Calculated properties

Within DFT (PBE), magnesium mercury zinc telluride (Mg2HgZn2Te5) (R3m, rhombohedral) (R3m ordered phase, 25% dissimilar pairs) is found to have a relative energy taking the R3m atomic ordering with 0% unlike-species pairs as zero of -0.121 meV/atom.